When Mn$_{2}$CoPt$_{8}$ (C2/m, no. 12) is calculated with r²SCAN, the field gradient's asymmetry (Co) is 0.26.

We ran r2SCAN+rVV10 with HSE06 band edges on the L12 TmIn$_{3}$(100)/cubic bismuth orthosilicate (100) interface (remark: this method failed a lab check: a barrier's change between two metals on one substrate; 4f levels left out) and found that its electron barrier is 2.11 eV.

When the 197Au Mössbauer spectrum of La2CoCuAu (Cmcm) is calculated with r²SCAN, the quadrupole splitting (Au) is 2.75 mm/s, the field gradient Vzz (Au) is 24.7 ×10²¹ V/m² and the field gradient's asymmetry (Au) is 0.54.

When the 193Ir nuclear gamma resonance (NGR) spectrum of La$_{4}$IrPtSe$_{2}$ (P2/m, no. 10) is calculated with r2SCAN+rVV10, the quadrupole splitting (Ir) is -1.54 mm/s, the field gradient Vzz (Ir) is -9.53 ×10²¹ V/m² and the field gradient's asymmetry (Ir) is 0.56.

When Cu$_{2}$HgGeSe$_{2}$S$_{2}$ (Fmm2, no. 42) is calculated with HSE06 + spin-orbit coupling, the undoped Seebeck coefficient (a, 600 K) is -427 μV/K, the undoped Seebeck coefficient (a, 900 K) is -272 μV/K, the undoped Seebeck coefficient (b, 600 K) is -534 μV/K, the undoped Seebeck coefficient (b, 900 K) is -343 μV/K, the undoped Seebeck coefficient (c, 600 K) is -479 μV/K and the undoped Seebeck coefficient (c, 900 K) is -309 μV/K.

When the 197Au Mössbauer spectrum of FrAuO2 (Cmcm) is calculated with r2SCAN+rVV10, the quadrupole splitting (Au) is -1.67 mm/s, the field gradient Vzz (Au) is -14.6 ×10²¹ V/m² and the field gradient's asymmetry (Au) is 0.72.

When SrYAgS$_{3}$ (C2/m, no. 12) is calculated with r2SCAN + spin-orbit coupling, the undoped Seebeck coefficient (best conducting, 600 K) is -1 μV/K.

When n-type carriers in InSb$_{3}$S$_{6}$ (P2$_{1}$/m, no. 11) is calculated with r2SCAN + spin-orbit coupling, the highest power factor over relaxation time (with a coefficient of at least 100 microvolt per K, 600 K) is 14 ×10¹⁰ W/(m K² s) and the highest power factor over relaxation time (with a coefficient of at least 100 microvolt per K, 900 K) is 23 ×10¹⁰ W/(m K² s).

When La$_{2}$GaN$_{3}$ (C2/c, no. 15) is calculated with r2SCAN + spin-orbit coupling, the undoped carriers of each sign (900 K) is 8e+14 per cm³.

We ran HSE06 + spin-orbit coupling on hole transport in ZnTiO$_{3}$ (R$\bar{3}$c, no. 167) and found that its Seebeck coefficient at 900 K (doping 1e+18 per cm³) is 844 μV/K, its Seebeck coefficient at 900 K (doping 1e+19 per cm³) is 645 μV/K, its Seebeck coefficient at 900 K (doping 1e+20 per cm³) is 448 μV/K and its Seebeck coefficient at 900 K (doping 1e+21 per cm³) is 258 μV/K.

We ran r2SCAN + spin-orbit coupling on AgCuGa$_{2}$O$_{4}$ (P$\bar{6}$m2, no. 187) (remark: The undoped crystal's own electrons and holes change the coefficient by 10 μV/K or more up to 10¹⁹ per cm³ at 600 K and up to 10²⁰ at 900 K, and the second set's often at heavier doping and lower temperature too. Those values, of which some even have their sign reversed, hang on the gap, and on giving electrons and holes the same relaxation time. r2SCAN usually makes a gap too narrow. HSE06 gives these bands a gap of 1.64 eV) and found that its undoped conductivity over relaxation time (a, 300 K) is 4.7e-05 ×10¹⁸ per Ω m s and its undoped conductivity over relaxation time (c, 300 K) is 5.9e-05 ×10¹⁸ per Ω m s.

We ran r²SCAN on TaRhPtCu (I-4m2) and found that its field gradient Vzz (Rh) is 1.31 ×10²¹ V/m².

We ran r²SCAN on the 197Au Mössbauer spectrum of Mg6AuGa (I4/mmm) and found that its quadrupole splitting (Au) is -0.58 mm/s, its field gradient Vzz (Au) is -5.44 ×10²¹ V/m² and its field gradient's asymmetry (Au) is 0.00.

When n-type carriers in LiSrBi (Pnma, no. 62) is calculated with HSE06 + spin-orbit coupling, the Seebeck coefficient at 900 K (doping 1e+18 per cm³) is -47 μV/K, the Seebeck coefficient at 900 K (doping 1e+19 per cm³) is -385 μV/K, the Seebeck coefficient at 900 K (doping 1e+20 per cm³) is -262 μV/K and the Seebeck coefficient at 900 K (doping 1e+21 per cm³) is -103 μV/K.

We ran r²SCAN on the 197Au nuclear gamma resonance (NGR) spectrum of ErAu (Cmcm, no. 63) and found that its quadrupole splitting (Au) is 2.32 mm/s, its field gradient Vzz (Au) is 21.8 ×10²¹ V/m² and its field gradient's asymmetry (Au) is 0.11.

We ran r2SCAN + spin-orbit coupling on Fe$_{4}$Pt (I4/m, no. 87) and found that its orbital moments (spins along c, Fe) is 0.064 μB, its orbital moments (spins along c, Pt) is 0.123 μB, its orbital moments (spins along a, Fe) is 0.058 μB and its orbital moments (spins along a, Pt) is 0.119 μB.